DFT results

With DFT-r2SCAN, we obtain for L10 NiPt [P4/mmm] an E_form of -0.13 eV atom⁻¹. In experiments on Pt0.5Ni0.5 (alloy, Fm-3m), the formation enthalpy is -0.09601 eV/atom (298 K, solid solution, from solid Pt and Ni).